Computed values

RPBE//rev-vdW-DF2 gives NiCp adsorbed on Ni(111) (remark: the same calculation in rev-vdW-DF2 missed its lab check) a ΔEf (vs. Ni(s), CH4(g), H2(g)) of 6.37 eV.

rev-vdW-DF2 gives surface-bound CH2CHCH2 on the mixed Al/Ir-terminated (110) plane of IrAl (in-plane cell area 1.02 nm²) an eΦ at an adsorbate coverage of 3.9 per nm² of 3.68 eV, an average Bader charge per adsorbate at a coverage of 3.9 nm⁻² of -0.35 e, an eΦ at an adsorbate coverage of 4.9 per nm² of 4.05 eV, an average Bader charge per adsorbate at a coverage of 4.9 nm⁻² of -0.31 e, an eΦ at an adsorbate coverage of 7.8 per nm² of 4.35 eV and an average Bader charge per adsorbate at a coverage of 7.8 nm⁻² of -0.26 e.